{"compound": "Pd2GeSi", "space_group": "Pmn21, orthorhombic", "method": "PBE", "lattice constant a [Å]": 3.471, "lattice constant b [Å]": 5.817, "lattice constant c [Å]": 6.273, "density [g/cm³]": 8.221, "mean distance to the nearest neighbour [Å]": 2.498, "shortest distance between two atoms [Å]": 2.454}